Computed values

[DFT-r2SCAN] hydrogen interstitial (H_i) in a-InGaZnO4 quenched at a rate of 270 K/ps (remark: a learned potential made the glass; not checked against measurements; the RPA puts such levels lower in energy): standard deviation over samples of the transition level (+1/-1, between each charge's most stable site, counting only the hydride at -1) = 0.11 eV
[HSE06 (relaxed in HSE06)] H_i in a-Ga-Zn-O (Ga:Zn = 1:5) (remark: a learned potential made the glass; not checked against measurements; the RPA puts such levels lower in energy): standard deviation over samples of the transition level (+1/-1, between each charge's most stable site, counting only the hydride at -1) = 0.16 eV
[HSE06 (relaxed in HSE06)] interstitial H in amorphous In-Ga-Zn-O with an In:Ga:Zn atomic ratio of 5:1:6 (remark: a learned potential made the glass; not checked against measurements; the RPA puts such levels lower in energy): standard deviation over samples of the transition level (+1/-1, between each charge's most stable site, counting only the hydride at -1) = 0.13 eV